When the (010) surface of CaPtP (Pmc21) (ending in P over Ca) is calculated with r²SCAN, the mean in-plane tensile surface stress is 1.5 N/m.

When Cr on Nb's site in SrBi2Nb2O9 (Cmc21) is calculated with r²SCAN with HSE06 band edges, the (0/+1) CTL above the VBM is 1.61 eV, the (0/+1) CTL below the CBM is 2.02 eV, the (-3/-2) CTL above the VBM is 3.48 eV and the (-3/-2) CTL below the CBM is 0.15 eV.

We ran HSE06 on the (0 0 1) surface of Sr2Bi2O2Se3 (C2/m, #12) (top layer half a layer of Se, then Bi, from the bulk band edges) and found that its EA is 3.23 eV.

We ran r²SCAN with HSE06 band edges on a Mo dopant on a Ta site in orthorhombic tantalum(V) nitride (site 8f at 0 0.13 0.56) and found that its free-to-bound emission linewidth at room temperature (hole capture in charge state 0) is 0.46 eV.

We ran HSE06 on Zr migration by the interstitial mechanism in SiC (P63mc) (4H, charge +4) and found that its E_mig within the (0 0 1) plane is 1.85 eV.

We ran HSE06 on a F interstitial adjacent to a Si dopant on a Zr site in monoclinic zirconium oxide (P2_1/c, #14) (remark: Si_Zr–F_i can rearrange into a lower defect; the host may rearrange around Si_Zr–F_i(+2); another spin is within 0.1 eV) and found that its M_tot (q = +2) is 3 μB.

We ran r²SCAN with HSE06 band edges on an Ag vacancy defect in Ag3AuSeS (I2_13, #199) (site 12b at 0.86 0 0.25) and found that its (-1/0) CTL above the VBM is 0.03 eV and its (-1/0) CTL below the CBM is 0.97 eV.

When a dilute solid solution of indium in ε-Cu3Sn (Pmmn, #59) is calculated with r²SCAN (remark: it replaces Sn; with a chemical potential of 0.0 eV for the replaced atom), the solution energy relative to the elemental solute is -0.18 eV.